First-principles data

Calculations on cubic Pt3Fe (#221) (on the lattice of Co3Fe) with PET-OMat-S (machine-learned potential) yield a softest optical mode frequency at q = 0 (negative if unstable) of 202.4 cm-1.

Calculations on monoclinic ordered Sn0.25Ge0.75Se (#6) with SevenNet-l3i5 (machine-learned potential) yield a softest optical mode frequency at q = 0 (negative if unstable) of 51.37 cm-1.

With PET-OMat-S (machine-learned potential), we obtain for Cu2ZnTiS4 (I-4) a softest optical mode frequency at q = 0 (negative if unstable) of 72.72 cm-1.

Calculations on cubic ordered BeSe0.75S0.25 (#215) with DFT-PBE yield a softest optical mode frequency at q = 0 (negative if unstable) of 143.0 cm-1 and an average electronic part of the relative permittivity of 5.835.

With DFT (LDA), we obtain for trigonal B2NP (#156) a softest optical mode frequency at q = 0 (negative if unstable) of 268.6 cm-1.

With optB88-vdW, we obtain for hexagonal ordered Si0.5Sn0.5 (#186) (+1% biaxial strain in the (0001) plane, other dimensions held) a softest optical mode frequency at q = 0 (negative if unstable) of 43.74 cm-1.

Calculations on a sheet of WS2 (+0.5% uniaxial strain in its plane, at right angles to a shortest lattice vector) with GFN1-xTB (tight binding) yield a softest optical mode frequency at q = 0 (negative if unstable) of 306.9 cm-1.

Calculations on Bi4Te2Se (R-3m) with PET-OMAD-S+D3(BJ) (machine-learned potential) yield a softest optical mode frequency at q = 0 (negative if unstable) of 37.51 cm-1.

With DFT-PBE, we obtain for β-Si3N4 (P63/m) (-3% uniaxial strain along [1-100]) a softest optical mode frequency at q = 0 (negative if unstable) of 165.7 cm-1.

With PET-OMAD-S (machine-learned potential), we obtain for rutile WO2 (P42/mnm) a softest optical mode frequency at q = 0 (negative if unstable) of 143.1 cm-1.

With DFT-PBEsol, we obtain for anti-CdCl2-type dicesium oxide (-0.75% biaxial strain in the (0001) plane) a softest optical mode frequency at q = 0 (negative if unstable) of 51.15 cm-1.

With DFT-PBE, we obtain for orthorhombic TiW (#65) (+2.4% uniaxial strain along [001]) a softest optical mode frequency at q = 0 (negative if unstable) of 140.1 cm-1.

When unstrained Si2N2O (sinoite, Cmc21) is measured, the refractive index is 1.74 (at 589 nm, least principal value). Calculations on sinoite (disilicon dinitride oxide) (+1% uniaxial strain along [001]) with DFT-PBEsol yield a softest optical mode frequency at q = 0 (negative if unstable) of 168.4 cm-1, an average electronic part of the relative permittivity of 3.389 and a zero-frequency electronic refractive index (directional average) of 1.841.

With MACE-MPA-0 (machine-learned potential), we obtain for trigonal Ag2PbAsI (#156) (-0.75% biaxial strain in the (0001) plane) a softest optical mode frequency at q = 0 (negative if unstable) of 27.27 cm-1.

With r2SCAN+rVV10, we obtain for 1T-hafnium(IV) sulfide (#164) a softest optical mode frequency at q = 0 (negative if unstable) of 158.8 cm-1.

With SevenNet-0 (machine-learned potential), we obtain for monoclinic Co3Ni4Fe (#10) a softest optical mode frequency at q = 0 (negative if unstable) of 125.2 cm-1.